SbAsTe3 [Pnma] was studied in HSE06+D3, where its computed bandgap equals 0.79 eV. Within PET-OMat-S (machine-learned potential), ordered SrS$_{0.25}$Se$_{0.75}$ [P2/c, #13] is found to have a lowest optical phonon frequency at Γ (imaginary shown as negative) of 69.52 cm^-1.